Simulation summary

When gaseous AgI (name: silver monoiodide) is calculated with ωB97M-V//ωB97X-D3(BJ), the I 5p character of the orbital vacated on vertical ionization is 97 % and the r_rms (ionized orbital, vertical ionization) is 1.6 Å.

When gaseous SiClI (name: chloroiodosilylene) is calculated with ωB97M-V//ωB97X-D3(BJ), the I 5p character of the orbital vacated on vertical ionization is 41 %, the Si 3s character of the orbital vacated on vertical ionization is 23 %, the Si 3p character of the orbital vacated on vertical ionization is 21 %, the Cl 3p character of the orbital vacated on vertical ionization is 12 % and the r_rms (ionized orbital, vertical ionization) is 2.1 Å.